When the reaction MoO2(acac)2(g) + 6 SiH(CH3)3(g) → Mo(s) + 6 Si(CH3)3(OH)(g) + 5/2 CHCCCH(g) + 9/2 H2(g) (acac: acetylacetonate) is calculated with optB88-vdW//rev-vdW-DF2 (remark: this method missed its lab check, putting depositions too far uphill), the reaction energy without zero-point or thermal corrections is 6.83 eV, the reaction free energy at 200 °C with each gas at 1 bar is 1.53 eV, the reaction free energy at 300 °C with each gas at 1 bar is 0.57 eV and the reaction free energy at 400 °C with each gas at 1 bar is -0.40 eV.